First-principles data

| Crystal | Space group | System | Functional | Remark | Ea of Si net-transport diffusivity (not tracer) at 300 °C, ⊥ c [eV] | log10 D of Si (D in cm²/s, net transport, not tracer) at 100 °C, perpendicular to the c axis | log10 D of Si (D in cm²/s, net transport, not tracer) at 300 °C, perpendicular to the c axis | log10 D of Si (D in cm²/s, net transport, not tracer) at 400 °C, perpendicular to the c axis |
|---|---|---|---|---|---|---|---|---|
| WSi2 | I4/mmm | 0.2 atomic percent excess tungsten | PBEsol + transition-state theory with r2SCAN vibrations | the same calculation in r2SCAN missed its lab check on diffusion in compounds; may not be converged with the cell's size; a lower path may exist | 1.34 | -20.8 | -14.6 | -12.8 |